Calculated properties

1. monoclinic zirconia, F substituting for O, charge 0, spin 1/2, on the O site with 3 Zr at a mean 2.09 Å, about C1 symmetry, nucleus: Zr with 7 O at 2.07 to 2.29 Å, 3.32 Å from the atom with the most spin: r2SCAN on HSE06 geometries (remark: hardly checked against measurements for such a metal; much of the isotropic part may be the PAW potential's error; the isotropic part is numerically unsure by about 3 MHz; the orbital term is left out, and may be large; the isotropic part lacks core polarization; in a test radical the isotropic part was over 25% off the all-electron value) isotropic component of the ⁹¹Zr hyperfine tensor 12.4 MHz
2. methylated a-SiO₂ representing SiOCH, with surface densities of 2.8 nm⁻² for Si-CH₃ and 1.4 nm⁻² for OH, reaction O-[C3H9Si]* + MoCl5 → O-MoCl4* + [C3H9Si]Cl at a full inhibitor layer of (dimethylamino)trimethylsilane (bound by SiMe3(NMe2) + H* → SiC3H9* + C2H7N; 0.7 per nm²), 1.45 nm² cell, gas at 10 Pa: transition-state theory on r2SCAN+rVV10 (remark: not checked against measurements; one patch of a glass that a learned potential made; the slab may have a lower form; with estimated vibrations) log10(r_net / s⁻¹) per site at 250 °C, competing reactions neglected -14.1, log10(r_net / s⁻¹) per site at 400 °C, competing reactions neglected -11.2, log10(r_net / s⁻¹) per site at 550 °C, competing reactions neglected -9.3
3. freestanding (111)-oriented HfO₂ thin film 4 cation layers thick, cut from the ferroelectric orthorhombic Pca2_1 phase, polar axis c, bare: LDA on r2SCAN+rVV10 geometries (remark: not checked against measurements; includes the effect of the field from its faces' net charge) surface excess energy per unit area relative to the parent crystal, averaged over both sides 1.632 J m⁻², total energy relative to the bulk m-phase (P21/c) 620.6 meV per cation
4. InGaZnO4 (space group P2/m), Tc on Ga's site, Ga and Zn ordered in rows, charge +3, spin 1/2, about Cs symmetry: DD-PBE0 on HSE06 geometries summed spin population Σρ(Ga) 0.01 electrons, summed spin population Σρ(In) 0.01 electrons, summed spin population Σρ(O) 0.28 electrons, summed spin population Σρ(Tc) 0.70 electrons, summed spin population Σρ(Zn) 0.00 electrons
5. bare Ru(0001) surface, TaCl5 adsorbed on a full inhibitor layer of aniline (bound by aniline → C6H6N* + ½ H2; 1.9 per nm²), less one molecule per cell,, 1.57 nm² cell: r2SCAN+rVV10 (remark: not checked against measurements) non-dissociative adsorption energy (negative if bound) -4.21 eV
6. O-covered Ir(111) (0.25 ML, fcc sites, 2×2), I atom (in HfI3; bonded to Hf) of reacted HfI4 (split into HfI3 (on Ir and O) and I (on Ir)), coverage 0.98 per nm²: r2SCAN ΔSCF on r2SCAN+rVV10 geometries (remark: its lab check passed, but had no case like this; other products may be lower; a charge-transfer final state, so the main line may lie higher) Fermi-referenced I 3d5/2 XPS binding energy calibrated to a single measured peak 618.73 eV
7. amorphous In-Ga-Zn-O (In:Ga:Zn = 2:2:1), random O atom, defect-free: LAK with a full core hole on r2SCAN geometries (remark: such values missed their lab check; a learned potential made the glass) O K-edge XANES onset at 0.25 Mb (mean of the 4 sites with 1 In and 2 Ga nearest neighbours, broadened by 1 eV, energy scale aligned to the measured ZnO peak) 532.30 eV, average K-edge X-ray absorption threshold of the 6 oxygen sites bound to 1 In, 1 Ga and 1 Zn, taken where the cross section reaches 0.25 Mb with 1 eV broadening and calibration against the measured peak of ZnO 531.66 eV, mean O K-edge centroid energy for 32 sites (528–548 eV window, 1 eV broadening, calibrated against the experimental ZnO peak) 538.40 eV, O K-edge NEXAFS centroid position over 528–548 eV, lowest among 32 sites, after broadening by 1 eV and aligning to the peak measured for ZnO 537.94 eV, highest O K-edge XAS centroid among 32 sites (528–548 eV window, 1 eV broadening, aligned to the experimental peak of ZnO) 538.81 eV, site-to-site variation (1σ) in the O K-edge XAS centroid energy across 32 sites 0.23 eV
8. the aqueous oxidation of the Si-Si bond of Si(OH)-Si across the dimer of a nine-atom cage cut from Si(100) and capped with H (a cluster model of silicon) by H2O2, 3 further explicit waters, etchant at 1 mol/L, multistep oxidation: PBE0-D3(BJ)/SMD//B3LYP-D4 (remark: this method missed its lab check; the change with temperature is unreliable) per-bond log10 TST rate (rate in s⁻¹) for 1 M etchant at T = 80 °C -0.5